Calculated properties

Compound, Case, Theory, Remark, Valence band edge referenced to the upper vacuum level [eV], Conduction band edge with respect to the vacuum level above the slab [eV]
a bilayer of WSSe (Se-W-S from the bottom) on WSSe (S-W-Se from the bottom) in AbA BcB stacking, "at -4% biaxial strain, sites lettered from the bottom, anions in capitals", optB86b-vdW, not checked against measurements, -5.848, -4.516